When Ga₂Pd₃Ba₂ (C2/m, #12) is calculated with r2SCAN meta-GGA, the dip position in the reflection spectrum is 480 nm and the reflectance at the dip minimum is 41 %.

We ran r2SCAN meta-GGA on AgPt₄Pd (P4/mmm, #123) and found that its μ_0M_s is 0.093 T and its spin polarization ratio at the Fermi level is -4 %.

When CuBaSiTe₃ (Pc, #7) is calculated with r²SCAN+rVV10, the average Bader volume per Ba atom is 28.2 Å³, the average Bader volume per Cu atom is 16.1 Å³, the average Bader volume per Si atom is 16.1 Å³ and the average Bader volume per Te atom is 41.8 Å³.

We ran r²SCAN+rVV10 on AlBa₂SiP (P2₁/m, #11) and found that its electron occupation of the 5p subshell per barium atom is 6.0, its barycentre of the filled part of the Ba 5p band referenced to the valence band edge Ev is -13.30 eV, its electron occupation of the 3p subshell per aluminum atom is 2.2, its electron occupation of the 3p subshell per silicon atom is 3.7, its barycentre of the filled part of the Si 3p band referenced to the valence band edge Ev is -1.23 eV and its electron occupation of the 3p subshell per phosphorus atom is 4.7.

When W₄Nb₄Ta₃ (C2/m, #12) is calculated with r2SCAN meta-GGA, the C44 is 71.2 GPa, the C55 is 77.0 GPa, the C66 is 60.1 GPa, the C15 is 6.6 GPa, the C25 is -16.2 GPa and the C35 is 5.7 GPa.

We ran r²SCAN+rVV10 on RhTe6Cl3 (R-3c) and found that its Pugh ratio (K/G) is 3.11, its speed of sound (longitudinal) is 2.52 km/s, its transverse acoustic velocity is 1.19 km/s, its Debye sound velocity vD is 1.34 km/s, its T_Debye is 130 K and its minimum lattice thermal conductivity is 0.29 W/(m·K).

When CoMgY₂C (P4/mmm, #123) is calculated with r2SCAN meta-GGA, the ε′(633 nm) is -2.0 and the imaginary part of the dielectric constant at a wavelength of 633 nm is 17.

When Na2LiAg3Cl6 (C2/m) is calculated with r2SCAN meta-GGA, the average volume per atom is 20.9 Å^3/atom.

We ran r²SCAN+rVV10 on C11H17ClO2 (P-1) and found that its electron occupation of the 2p subshell per carbon atom is 2.9, its barycentre of the filled part of the C 2p band referenced to the valence band edge Ev is -4.62 eV, its electron occupation of the 1s subshell per hydrogen atom is 0.7, its barycentre of the filled part of the H 1s band referenced to the valence band edge Ev is -5.02 eV, its electron occupation of the 2p subshell per oxygen atom is 4.7 and its barycentre of the filled part of the O 2p band referenced to the valence band edge Ev is -3.95 eV.

When Pt₃Y₂Ge (R-3m, #166) is calculated with r2SCAN meta-GGA, the bulk modulus is 159 GPa.

When AgFeSe₂O₈ (C2/m, #12) is calculated with r²SCAN+U, the hole mass 11° off the c-axis is 5.1 mₑ, the hole eff. mass (b direction) is 8.5 mₑ and the valence-band hole effective mass at an angle of 11° to the reciprocal axis a* is 13 mₑ.

When Fr2AgI5 (Fmmm) is calculated with r²SCAN+rVV10, the average partial charge on francium by Bader partitioning is 0.83 e, the average partial charge on silver by Bader partitioning is 0.31 e and the average partial charge on iodine by Bader partitioning is -0.39 e.